the Ni5Ge (110) surface (space group Cmme) (6.0-Å-thick slab) was studied in hybrid DFT (HSE06), where its D(E) averaged from about 0.2 eV below to about 0.2 eV above EF equals 0.260 states/eV per atom, its DOS spin polarization near EF equals -10.48 % and its largest atomic spin magnetic moment equals 0.975 μ_B.
Within DFT (PBEsol), the Sr3InO (11-20) surface (space group P6_3/mmc) (10.9-Å-thick slab) is found to have a D(E) averaged from about 0.2 eV below to about 0.2 eV above EF of 0.819 states/eV per atom.